Simulation summary

[DFT (r2SCAN)] rhombohedral MgHfO₃ (magnesium hafnate) (R3c, rhombohedral): highest zone-centre vibration of the computed cell = 762.1 cm⁻¹
[DFT-PBEsol] Zr2AgAl (P4/mmm), +1.5% uniaxial strain along [110], other dimensions held (remark: without LO-TO splitting): top optical phonon = 295 cm-1
[DFT (r2SCAN)] trigonal LaYO₃ (lanthanum yttrium oxide) (P-3m1, trigonal), P = 5 GPa (remark: without LO-TO splitting): top optical phonon = 566 cm-1
[PBEsol+DMFT] cubic Mn₂OsSi (F-43m, cubic) (remark: not the ground state): largest lasting moment of a d shell in the paramagnet = 2.916 μB, largest instantaneous moment of a d shell = 3.210 μB